DFT results

- bare noncrystalline HfO₂, reaction Ru(tmm)(CO)3 → RuC7H6O3* (in which its C bonds to the surface's O; Ru(tmm)(CO)3 = tricarbonyl(trimethylenemethane)ruthenium), 1.19 nm² of surface per supercell: HSE06-D3(BJ)//r2SCAN+rVV10 (remark: not checked against measurements; one patch of a glass that a learned potential made) ΔE_rxn (separated reactants → adsorbed products) -1.50 eV
- TiN(111) with a full monolayer of O at the next-layer N lattice sites and 1/3 ML H bonded to O, reaction O-H* + Mo(NtBu)2(NMe2)2 → O-Mo(NtBu)2(NMe2)* + HNMe2 (with further changes of bonds; Mo(NtBu)2(NMe2)2 = bis(tert-butylimido)bis(dimethylamido)molybdenum), 1.62 nm² of surface per supercell: rev-vdW-DF2//r2SCAN+rVV10 (remark: not checked against measurements; other bonds change too) reaction energy from the separated reactants to the separated products -1.62 eV
- amorphous SiO2 with 4.1 OH per nm², carrying the product of O-H* + Ru(cymene)(chd) → O-Ru(cymene)(chd·H)*, reaction Ru(cymene)(chd·H)* + H2 → Ru(chd·H)(H2)* + cymene (with further changes of bonds), 1.45 nm² cell: optB88-vdW//r2SCAN+rVV10 (remark: not checked against measurements; one patch of a glass that a learned potential made; other bonds change too; the precursor's own reaction is doubtful; the slab has a lower form) ΔE_rxn (separated reactants → adsorbed products) 0.64 eV, reaction energy from the separated reactants to the separated products 1.87 eV, desorption energy of the gaseous by-product 1.23 eV